Calculated properties

With r2SCAN+rVV10, we obtain for BiAuTe (space group C2/c, monoclinic) an atomic volume of 28.4 Å³ per atom. Calculations on SrCa3N6 (space group Cm) with DFT-r2SCAN yield an atomic volume of 15.7 Å³ per atom. Calculations on AgCrF₅ (space group C2/c, monoclinic) with r2SCAN+U yield a volumetric mass density of 4.59 g/cm^3. Calculations on RbAgTiF₇ (space group P2₁, monoclinic) with r2SCAN+U yield a maximum local magnetic moment of 0.40 μB, a magnetic polarization J of 0.00 T and an energy advantage of parallel spin alignment over the best alternative arrangement of -54 meV per magnetic atom.